{"compound": "CsRb3Mg2Pb2", "space_group": "Pm", "method": "DFT (r2SCAN)", "electron density of states mass [m_e]": 0.12, "effective density of conduction states at 300 K [per cm³]": 1.1e+18, "distance to the next conduction band [eV]": 0.28, "hole mass [m_e]": 1.7, "hole density of states mass [m_e]": 2.8, "effective density of valence states at 300 K [per cm³]": 1.2e+20}
{"compound": "Na5TcO4F2", "space_group": "Amm2, #38", "method": "DFT (r2SCAN)", "electron density of states mass [m_e]": 4.9, "effective density of conduction states at 300 K [per cm³]": 2.7e+20, "distance to the next conduction band of its spin [eV]": 0.02, "hole mass [m_e]": 12, "hole density of states mass [m_e]": 13, "effective density of valence states at 300 K [per cm³]": 1.1e+21}
{"compound": "Li3AlMo2O6(AsO4)2", "space_group": "P-1, #2", "method": "DFT (r2SCAN)", "electron density of states mass [m_e]": 4.8, "effective density of conduction states at 300 K [per cm³]": 2.7e+20, "distance to the next conduction band [eV]": 0.07, "hole mass [m_e]": 4.9, "hole density of states mass [m_e]": 7.5, "effective density of valence states at 300 K [per cm³]": 5.1e+20}
{"compound": "MnNbVO6", "space_group": "Cm", "method": "r2SCAN+U", "electron density of states mass [m_e]": 11, "effective density of conduction states at 300 K [per cm³]": 9.5e+20, "distance to the next conduction band of its spin [eV]": 0.15, "hole mass [m_e]": 3.7, "hole density of states mass [m_e]": 4.5, "effective density of valence states at 300 K [per cm³]": 2.4e+20}
{"compound": "Rb3DyV2O8", "space_group": "P-3m1", "method": "DFT (r2SCAN)", "electron density of states mass [m_e]": 2.5, "effective density of conduction states at 300 K [per cm³]": 1e+20, "distance to the next conduction band [eV]": 0.00, "hole mass [m_e]": 3.8, "hole density of states mass [m_e]": 11, "effective density of valence states at 300 K [per cm³]": 9.6e+20}
{"compound": "K2SrZrSe4", "space_group": "P2/m, #10", "method": "r2SCAN+rVV10", "electron density of states mass [m_e]": 1.1, "effective density of conduction states at 300 K [per cm³]": 3e+19, "distance to the next conduction band [eV]": 1.05, "hole mass [m_e]": 0.59, "hole density of states mass [m_e]": 0.78, "effective density of valence states at 300 K [per cm³]": 1.7e+19}
{"compound": "beta-RbSmMo2O8", "method": "DFT (r2SCAN)", "electron density of states mass [m_e]": 3.8, "effective density of conduction states at 300 K [per cm³]": 1.8e+20, "distance to the next conduction band [eV]": 0.00, "hole mass [m_e]": 4.3, "hole density of states mass [m_e]": 6.7, "effective density of valence states at 300 K [per cm³]": 4.4e+20}
{"compound": "LaGeO3Cl", "space_group": "C2/m, #12", "method": "DFT (r2SCAN)", "electron density of states mass [m_e]": 0.78, "effective density of conduction states at 300 K [per cm³]": 1.7e+19, "distance to the next conduction band [eV]": 0.42, "hole mass [m_e]": 3.4, "hole density of states mass [m_e]": 6.2, "effective density of valence states at 300 K [per cm³]": 3.8e+20}
{"compound": "Rb3PaSn2S6", "space_group": "C2/m, #12", "method": "r2SCAN+rVV10", "electron density of states mass [m_e]": 15, "effective density of conduction states at 300 K [per cm³]": 1.5e+21, "distance to the next conduction band [eV]": 0.08, "hole mass [m_e]": 0.90, "hole density of states mass [m_e]": 2.2, "effective density of valence states at 300 K [per cm³]": 8.4e+19}
{"compound": "TlBe2MoF8", "space_group": "R-3, #148", "method": "r2SCAN+U", "electron density of states mass [m_e]": 0.50, "effective density of conduction states at 300 K [per cm³]": 8.9e+18, "distance to the next conduction band of its spin [eV]": 0.42, "distance to the conduction bottom of the other spin [eV]": 0.11, "hole mass [m_e]": 29, "hole density of states mass [m_e]": 9.0}
{"compound": "Sr2Ga2SiO7", "space_group": "P21", "method": "DFT (r2SCAN)", "electron density of states mass [m_e]": 0.42, "effective density of conduction states at 300 K [per cm³]": 6.9e+18, "distance to the next conduction band [eV]": 2.14, "hole mass [m_e]": 7.8, "hole density of states mass [m_e]": 8.0, "effective density of valence states at 300 K [per cm³]": 5.7e+20}
{"compound": "CsWF6", "space_group": "C2/c, #15", "method": "r2SCAN+U", "electron density of states mass [m_e]": 22, "effective density of conduction states at 300 K [per cm³]": 2.5e+21, "distance to the next conduction band of its spin [eV]": 0.00, "distance to the conduction bottom of the other spin [eV]": 0.47, "hole density of states mass [m_e]": 15, "effective density of valence states at 300 K [per cm³]": 1.4e+21}